Simulation summary

compound, space group, theory, intrinsic coercive field [MV/cm]
Ca2 Ge3 Sn1 Te6, "Pm, No. 6", a switching path, 5.3
H3 O2 P1, "Cmc21, No. 36", a switching path (energies and Berry phases in r²SCAN+rVV10), 5.2
Bi1 Cd2 Ho1 O6, "R3, No. 146", a switching path (energies and Berry phases in r²SCAN), 17.5
Br5 Nb1, "P-1, No. 2", a symmetry test for polarity (on r²SCAN+rVV10's structure), 0.0